Computed values

[HSE06 + spin-orbit coupling] KAuSe₂ (space group P4/mbm, tetragonal), negative charge carriers (e⁻): S (600 K, doping 1e+18 cm⁻³) = -738 μV/K, S (600 K, doping 1e+19 cm⁻³) = -540 μV/K, S (600 K, doping 1e+20 cm⁻³) = -344 μV/K, S (600 K, doping 1e+21 cm⁻³) = -158 μV/K
[HSE06 + spin-orbit coupling] MgZn2F6 (space group P-31m), electrons: S (600 K, doping 1e+18 cm⁻³) = -494 μV/K, S (600 K, doping 1e+19 cm⁻³) = -299 μV/K, S (600 K, doping 1e+20 cm⁻³) = -124 μV/K